{"compound": "lead cadmium selenide PbCdSe₂", "space_group": "P3m1", "system": "pressure: 2 GPa", "method": "LAK", "calculated minimum vertical band gap [eV]": 2.035}
{"compound": "indium silver lithium sulfide InAg₃Li₄S₄", "space_group": "P4̄3m", "method": "HSE06@PBE", "calculated minimum vertical band gap [eV]": 1.688}
{"compound": "magnesium zinc selenide MgZn₂Se₃", "space_group": "P3m1", "method": "GW (G₀W₀@PBE)", "calculated minimum vertical band gap [eV]": 2.432}
{"compound": "TiSiC₂", "space_group": "P6₃mc", "method": "optB88-vdW", "calculated minimum vertical band gap [eV]": 1.241}